{"formula": "Ag_Cu substitution at the CSL Σ5 (310)[001] symmetric tilt boundary in θ CuAl2", "case": "solute swapped for a Cu atom 2.0 Å from the plane of the boundary, one per 0.91 nm² of boundary area", "xc": "r²SCAN", "remark": "not checked against measurements", "E_seg vs. substitutional solute in bulk CuAl2 (E_seg < 0: segregation favored) [eV]": -0.06}
{"formula": "substitutional Si on a Cu site at the metastable Al-terminated θ-CuAl2(001)/N-terminated WC-type TaN(0001) coincidence interface", "case": "solute on an Cu site 2.7 Å from the interface, one per 1.08 nm², 3:15 cell match, 15° rotation, TaN strain 0.1% and -3.7%", "xc": "r²SCAN", "remark": "not checked against measurements; an idealized interface, with no sites tried inside the TaN; the clean interface may be only metastable; a lower structure may exist", "E_seg vs. substitutional solute in bulk CuAl2 (E_seg < 0: segregation favored) [eV]": -0.47}
{"formula": "Mn substituting for Al at the coincidence interface of Al-terminated θ-CuAl2(001) with Ti(0001)", "case": "substituting for Al 3.5 Å from the interface plane, one solute atom per 1.08 nm², matched at 3:15 surface cells, rotated by 15°, Ti strained by 0.1% and -3.6%", "xc": "r²SCAN", "remark": "not checked against measurements; an idealized interface, with no sites tried inside the Ti; the partner has distorted; the host has moments that may be an artifact; the interface was relaxed in a higher electronic state", "E_seg vs. substitutional solute in bulk CuAl2 (E_seg < 0: segregation favored) [eV]": -0.09}